Computed values

At the HSE06 on r2SCAN geometries level, interstitial H (charge 0; as H on metal; nearest metals Zn at 1.6 Å, In at 2.0 Å, Zn at 2.5 Å, Zn at 2.7 Å and Ga at 3.0 Å) in amorphous-phase InGaZnO4 (remark: not checked against measurements; a learned potential made the glass; the structure isn't a minimum in HSE06; this form is never the stable one in HSE06) shows a standard deviation of the whole ESR pattern from In, Ga and H hyperfine splittings of 32.9 mT, a standard deviation of the whole ESR pattern from In, Ga and H hyperfine splittings (without the nucleus that adds most) of 13.0 mT and a participation ratio of the spin (as a share of a cell of about 170 atoms) of 0.056.
According to DFT-r2SCAN, an O vacancy (charge +1; the missing O was bonded to 3 In; nearest metals In at 2.1 Å, In at 2.4 Å, In at 3.2 Å, In at 3.3 Å and Ga at 3.5 Å) in amorphous In-Ga-Zn oxide (In:Ga:Zn = 3:2:1) (remark: not checked against measurements; a learned potential made the glass; it may ionize in a larger cell; this form is never the stable one in HSE06) has a standard deviation of the whole ESR pattern from In, Ga and H hyperfine splittings of 239.0 mT, a standard deviation of the whole ESR pattern from In, Ga and H hyperfine splittings (without the nucleus that adds most) of 93.3 mT and a participation ratio of the spin (as a share of a cell of about 170 atoms) of 0.137.
According to DFT-r2SCAN, an O vacancy (charge +1) in amorphous indium zinc oxide with an atomic In:Zn ratio of 1:2 (remark: not checked against measurements; a learned potential made the glass; such forms are almost never the stable ones; most sites may ionize in a larger cell; some sites aren't minima in HSE06) has a standard deviation of the whole ESR pattern from In, Ga and H hyperfine splittings (mean over 17 sites) of 180.8 mT, a standard deviation of the whole ESR pattern from In, Ga and H hyperfine splittings (lowest of 17 sites) of 16.0 mT, a standard deviation of the whole ESR pattern from In, Ga and H hyperfine splittings (highest of 17 sites) of 367.7 mT and a scatter (1σ) of the standard deviation of the whole ESR pattern from In, Ga and H hyperfine splittings (over 17 sites) of 98.3 mT.